tantalum substituted for aluminum at the (101)[010] symmetrical tilt grain boundary in theta-CuAl2, 0.92 nm² per solute atom by DFT (PBEsol) (remark: not checked against measurements; a lower structure of the clean boundary exists) → minimum segregation energy over all sites, relative to a substitutional site in bulk CuAl2 (negative if bound) -0.09 eV